{"formula": "Si dangling bond (three O back bonds) near the SiO2/Si(001) interface (model 2)", "case": "2.6 Å into the amorphous SiO2 from interface 1", "xc": "TASK", "remark": "one site in one model; one charge is only metastable; its depth differs with its charge; the same calculation in HSE06 missed its lab check", "ε(+1/0) − E_VBM, Si [eV]": -0.53}